{"compound": "K2CaMgP2", "space_group": "Ibam", "method": "r2SCAN", "calculated density [g/cm³]": 2.02, "E_hull (compound itself excluded from the hull) [meV per atom]": 14, "cohesive energy of the solid [eV/atom]": 2.92}